Task: estimate the DFT-HSE06 result for trigonal BaUNbO6 (P-31c, #163).
Answer: sizes of the largest moments within atomic spheres (U) 0.88 μB